DFT results

crystal; theory; shortest bond from adsorbate B to surface Si [Å]; shortest bond from adsorbate B to surface Ni [Å]; shortest bond from adsorbate N to surface Si [Å]; B-N bond length within the adsorbate [Å]
BN(ads) on NiSi2(111) with Si termination; rev-vdW-DF2; 1.98; 2.21; 1.75; 1.31